Calculated properties

PtSr3O4 (I4/mmm) by HSE06 -> ΔHf -2.18 eV/atom
InGa4Al3N8 (R3m) by r2SCAN -> ΔHf -0.89 eV/atom